With the study of a defect in HSE06 (with r2SCAN+rVV10's lattice and size correction), we obtain for a vacant antimony site in Ba6Rb2Sb5HO (I4/mcm) a distance of the Sb vacancy's deepest level from a band edge, by HSE06 of 0.46 eV and a defect's donor level by HSE06, below the conduction-band bottom of 0.46 eV.